Computed values

1. monoclinic USb₂O₆ (C2/m), 2D sheet, thickness 1 layer: HISS calculated band-gap energy 4.57 eV
2. tetragonal Ca₂RhN₂ (I4/mmm): v2-sregTM mean density of states in a window of roughly ±0.2 eV centred on EF 0.683 states/eV per atom
3. Hf2TaNi (P4/mmm): LDA (remark: doubtful: it includes the strain energy of another functional's geometry) formation energy per atom -0.16 eV/atom
4. rhombohedral Rb₂ScInCl₆ (R3̄), neutral native chlorine interstitial, calculated in a cell of 30 atoms: TASK total spin magnetic moment of the cell 1 μB, largest local spin magnetic moment μ_spin 0.430 μB
5. Ti2GaC MAX phase (P63/mmc), Se substituting for C, 1 in 8: vdW-DF3-opt2 mean density of states in a window of roughly ±0.4 eV centred on EF 0.439 states/eV per atom
6. hexagonal MoVS₃Te (P6̄m2), neutral vacancy on the sulfur sublattice (site 3 of 3), calculated in a cell of 36 atoms: r2SCAN mean density of states in a window of roughly ±0.4 eV centred on EF 0.315 states/eV per atom, spin polarisation in the vicinity of the Fermi level -9.75 %, total spin magnetic moment of the cell 7.649 μB, largest local spin magnetic moment μ_spin 1.514 μB
7. tetragonal NaAg₂AsO₄ (I4̄2m): PBEsol lowest optical-branch frequency at the BZ center (negative for an imaginary mode) 24.36 cm-1
8. cubic BePb₃S₄ (P4̄3m): HSE06 (remark: doubtful: it includes the strain energy of another functional's geometry) formation energy per atom -0.40 eV/atom
9. orthorhombic MnRe₅Cd₂Ge₄ (Cmmm): MACE-MPA-0 (machine-learned potential) (remark: not the ground state) Debye temperature from elastic constants 280.4 K
10. hexagonal Hf₃Cu₄Ge₂ (P6̄2m): rSCAN (remark: doubtful: it includes the strain energy of another functional's geometry) formation energy per atom -0.47 eV/atom
11. CaGeO₃ perovskite (Pnma), zinc atom occupying a germanium lattice site, substitution level 1/8: r2SCAN total spin magnetic moment of the cell 2 μB, largest local spin magnetic moment μ_spin 0.182 μB
12. tetragonal LaIr₂Ga₂(100) (P4/nmm), 4.3 Å slab: BLYP mean density of states in a window of roughly ±0.2 eV centred on EF 0.477 states/eV per atom
13. sanmartinite (ZnWO₄), bismuth atom occupying a tungsten lattice site, substitution level 1/8: DSH calculated maximum gap around the Fermi energy 2.663 eV, calculated energy separation between the highest filled and lowest empty states 0.766 eV, total spin magnetic moment of the cell 1 μB, largest local spin magnetic moment μ_spin 0.447 μB
14. tetragonal Mg₂Ir₅ZnB₂ (P4/mbm), neutral vacancy on the boron sublattice, pure-element reservoirs, 40-atom supercell: HSE06 (remark: doubtful: it includes the strain energy of another functional's geometry) formation energy E_f 3.00 eV
15. ZrTaC2 (P4/nmm), (100) surface, 8.0 Å film: r2SCAN surface energy γ 3.30 J/m²
16. Sc2Mo2Cr7Co (Cmm2), close pair: HSE06 (remark: doubtful: it includes the strain energy of another functional's geometry) pair binding energy (negative = bound) -0.265 eV